compound; space group; functional; formation enthalpy [eV/atom]
ordered PtNiGe₀.₅Si₁.₅; Pm, no. 6; PBEsol; -0.57